Relaxed structures from a DFT study of CH2 adsorbed on Ru(0001) precovered with 2.9 tmm per nm²

They can include metastable forms and reference structures, such as a clean host or a free molecule. Learned potentials proposed many of the starting structures, and made any amorphous part.

A slab (C13H20Ru64), relaxed in rev-vdW-DF2 with the first 32 atoms held:
97
Lattice="10.8425 0 0 -5.4212 9.3898 0 0 0 22.5" pbc="T T F"
Ru 0 1.565 6
Ru 2.711 1.565 6
Ru 5.421 1.565 6
Ru 8.132 1.565 6
Ru -1.355 3.912 6
Ru 1.355 3.912 6
Ru 4.066 3.912 6
Ru 6.777 3.912 6
Ru -2.711 6.26 6
Ru 0 6.26 6
Ru 2.711 6.26 6
Ru 5.421 6.26 6
Ru -4.066 8.607 6
Ru -1.355 8.607 6
Ru 1.355 8.607 6
Ru 4.066 8.607 6
Ru 1.355 0.783 8.138
Ru 4.066 0.783 8.138
Ru 6.777 0.783 8.138
Ru 9.487 0.783 8.138
Ru 0 3.13 8.138
Ru 2.711 3.13 8.138
Ru 5.421 3.13 8.138
Ru 8.132 3.13 8.138
Ru -1.355 5.477 8.138
Ru 1.355 5.477 8.138
Ru 4.066 5.477 8.138
Ru 6.777 5.477 8.138
Ru -2.711 7.825 8.138
Ru 0 7.825 8.138
Ru 2.711 7.825 8.138
Ru 5.421 7.825 8.138
Ru 5.444 1.565 10.223
Ru 8.131 1.585 10.246
Ru 1.363 8.602 10.247
Ru 0.006 1.575 10.257
Ru 2.71 1.581 10.262
Ru -1.351 3.913 10.273
Ru 1.36 3.915 10.276
Ru 4.069 3.891 10.293
Ru 6.774 3.89 10.278
Ru -2.695 6.265 10.255
Ru 0.018 6.258 10.264
Ru 2.708 6.26 10.282
Ru 5.419 6.268 10.265
Ru -4.062 8.603 10.263
Ru -1.349 8.601 10.275
Ru 4.064 8.607 10.282
Ru 1.346 0.727 12.337
Ru 4.088 0.797 12.294
Ru 6.786 0.81 12.338
Ru 9.45 0.812 12.296
Ru -1.331 5.473 12.293
Ru 4.068 5.452 12.329
Ru 6.796 5.566 12.326
Ru -2.698 7.827 12.293
Ru 5.398 7.837 12.299
Ru -0.038 3.094 12.363
Ru 2.673 3.092 12.403
Ru 8.133 3.204 12.401
Ru 1.371 5.489 12.377
Ru -0.021 7.831 12.364
Ru 2.709 7.889 12.37
Ru 5.387 3.202 12.487
C 5.537 1.56 13.743
H 4.512 1.005 14.044
C 5.29 4.345 14.326
C 6.673 4.871 14.419
H 4.552 5.202 14.389
C 6.864 6.291 14.433
C 1.289 0.5 14.499
C 1.216 1.936 14.497
C -0.085 2.588 14.466
C 2.43 2.736 14.545
C 7.822 3.947 14.467
C 1.501 5.779 14.508
C 1.343 7.218 14.507
C 0.003 7.76 14.533
C 2.529 8.05 14.536
H -0.92 1.924 14.744
H 6.01 6.912 14.733
H 5.919 1.682 14.776
H -3.01 6.683 14.769
H -5.034 9.364 14.837
H 2.221 0.057 14.871
H 3.292 2.19 14.938
H -2.117 4.425 14.874
H 2.478 5.465 14.884
H -0.75 7.058 14.914
H 2.38 9.084 14.865
H 7.63 2.996 14.988
H -0.148 3.537 15.009
H 2.306 3.695 15.043
H 0.676 5.238 14.985
H 3.409 7.58 14.993
H -0.1 8.758 14.964
H 4.981 3.639 15.111

A slab (C13H20Ru64), relaxed in rev-vdW-DF2 with the first 32 atoms held:
97
Lattice="10.8425 0 0 -5.4212 9.3898 0 0 0 22.5" pbc="T T F"
Ru 0 1.565 6
Ru 2.711 1.565 6
Ru 5.421 1.565 6
Ru 8.132 1.565 6
Ru -1.355 3.912 6
Ru 1.355 3.912 6
Ru 4.066 3.912 6
Ru 6.777 3.912 6
Ru -2.711 6.26 6
Ru 0 6.26 6
Ru 2.711 6.26 6
Ru 5.421 6.26 6
Ru -4.066 8.607 6
Ru -1.355 8.607 6
Ru 1.355 8.607 6
Ru 4.066 8.607 6
Ru 1.355 0.783 8.138
Ru 4.066 0.783 8.138
Ru 6.777 0.783 8.138
Ru 9.487 0.783 8.138
Ru 0 3.13 8.138
Ru 2.711 3.13 8.138
Ru 5.421 3.13 8.138
Ru 8.132 3.13 8.138
Ru -1.355 5.477 8.138
Ru 1.355 5.477 8.138
Ru 4.066 5.477 8.138
Ru 6.777 5.477 8.138
Ru -2.711 7.825 8.138
Ru 0 7.825 8.138
Ru 2.711 7.825 8.138
Ru 5.421 7.825 8.138
Ru 4.066 3.911 10.247
Ru 5.407 6.255 10.233
Ru 0.009 1.566 10.267
Ru 2.72 1.569 10.282
Ru 5.416 1.565 10.257
Ru 8.128 1.566 10.258
Ru -1.348 3.909 10.261
Ru 1.369 3.917 10.282
Ru 6.782 3.911 10.28
Ru -2.705 6.262 10.265
Ru 0.016 6.265 10.256
Ru 2.715 6.268 10.26
Ru -4.071 8.59 10.283
Ru -1.341 8.609 10.271
Ru 1.362 8.604 10.261
Ru 4.076 8.584 10.277
Ru 1.359 0.754 12.328
Ru 6.764 0.768 12.29
Ru 9.477 0.863 12.34
Ru 0.022 3.129 12.295
Ru 8.128 3.126 12.294
Ru -1.381 5.442 12.344
Ru 6.766 5.495 12.313
Ru -2.683 7.836 12.305
Ru 4.075 0.774 12.358
Ru 5.459 3.127 12.356
Ru 2.732 3.17 12.373
Ru 1.371 5.483 12.374
Ru 4.066 5.49 12.352
Ru -0.018 7.817 12.366
Ru 2.716 7.892 12.401
Ru 5.464 7.89 12.486
C 5.338 6.249 13.754
H 6.395 5.772 14.079
C 5.618 9.001 14.333
C 9.643 0.107 14.429
H 0.914 0.488 14.392
C 4.112 0.921 14.51
C 9.433 1.523 14.46
C 4.205 2.359 14.502
C 5.51 2.981 14.515
C 3.004 3.156 14.526
C -1.475 5.274 14.515
C 1.027 5.416 14.516
C -0.269 6.055 14.489
C -0.356 7.501 14.482
C 3.081 8.56 14.485
H 8.466 1.9 14.812
H -0.557 2.147 14.758
H 4.927 6.359 14.777
H -1.337 7.868 14.81
H 5.005 0.432 14.902
H 3.187 0.513 14.934
H 6.316 2.329 14.876
H -1.38 4.244 14.873
H 3.147 4.178 14.889
H 0.993 4.39 14.888
H -2.365 5.782 14.899
H 2.186 9.03 14.92
H 2.138 2.655 14.978
H 5.555 3.982 14.953
H 1.825 6.006 14.982
H 3.296 7.611 14.997
H 0.466 8.003 15.003
H 5.951 8.299 15.112

A slab (C13H20Ru64), relaxed in rev-vdW-DF2 with the first 32 atoms held:
97
Lattice="10.8425 0 0 -5.4212 9.3898 0 0 0 22.5" pbc="T T F"
Ru 0 1.565 6
Ru 2.711 1.565 6
Ru 5.421 1.565 6
Ru 8.132 1.565 6
Ru -1.355 3.912 6
Ru 1.355 3.912 6
Ru 4.066 3.912 6
Ru 6.777 3.912 6
Ru -2.711 6.26 6
Ru 0 6.26 6
Ru 2.711 6.26 6
Ru 5.421 6.26 6
Ru -4.066 8.607 6
Ru -1.355 8.607 6
Ru 1.355 8.607 6
Ru 4.066 8.607 6
Ru 1.355 0.783 8.138
Ru 4.066 0.783 8.138
Ru 6.777 0.783 8.138
Ru 9.487 0.783 8.138
Ru 0 3.13 8.138
Ru 2.711 3.13 8.138
Ru 5.421 3.13 8.138
Ru 8.132 3.13 8.138
Ru -1.355 5.477 8.138
Ru 1.355 5.477 8.138
Ru 4.066 5.477 8.138
Ru 6.777 5.477 8.138
Ru -2.711 7.825 8.138
Ru 0 7.825 8.138
Ru 2.711 7.825 8.138
Ru 5.421 7.825 8.138
Ru 5.444 1.564 10.223
Ru 8.131 1.584 10.246
Ru 1.363 8.602 10.246
Ru 0.006 1.575 10.257
Ru 2.71 1.58 10.262
Ru -1.351 3.912 10.272
Ru 1.359 3.915 10.275
Ru 4.068 3.89 10.293
Ru 6.773 3.889 10.278
Ru -2.696 6.264 10.255
Ru 0.017 6.257 10.264
Ru 2.708 6.26 10.283
Ru 5.418 6.267 10.266
Ru -4.063 8.602 10.263
Ru -1.35 8.6 10.275
Ru 4.064 8.606 10.282
Ru 1.345 0.725 12.337
Ru 4.088 0.796 12.294
Ru 6.784 0.808 12.337
Ru 9.45 0.811 12.297
Ru 4.067 5.45 12.33
Ru -1.332 5.472 12.293
Ru 6.796 5.564 12.327
Ru -2.699 7.825 12.293
Ru 5.397 7.835 12.299
Ru -0.039 3.092 12.363
Ru 2.671 3.091 12.402
Ru 8.132 3.203 12.401
Ru 1.369 5.486 12.376
Ru -0.022 7.829 12.364
Ru 2.707 7.888 12.37
Ru 5.385 3.199 12.487
C 5.536 1.557 13.743
H 4.511 0.999 14.043
C 5.283 4.341 14.325
C 6.667 4.864 14.419
H 4.547 5.201 14.386
C 6.86 6.284 14.436
C 1.286 0.49 14.499
C 1.211 1.926 14.496
C -0.091 2.577 14.464
C 2.424 2.727 14.544
C 7.815 3.941 14.469
C 1.497 5.772 14.507
C 1.339 7.211 14.507
C -0.001 7.752 14.532
C 2.524 8.043 14.536
H -0.925 1.91 14.739
H 6.006 6.907 14.734
H 5.916 1.681 14.776
H -3.014 6.674 14.773
H -5.038 9.354 14.834
H 2.217 0.046 14.872
H 3.288 2.183 14.937
H -2.125 4.417 14.879
H 2.474 5.457 14.885
H -0.755 7.05 14.912
H 2.375 9.078 14.866
H 7.621 2.989 14.987
H -0.155 3.525 15.009
H 2.299 3.687 15.042
H 0.671 5.231 14.984
H 3.404 7.574 14.994
H -0.105 8.75 14.964
H 4.968 3.636 15.108
